Computed values

formula	symmetry	system	method	ionisation energy [eV]
ordered PbS0.5Se0.5(100) surface	Pmn2_1, #31	8.6 Å thick film	PBE0@PBE	5.31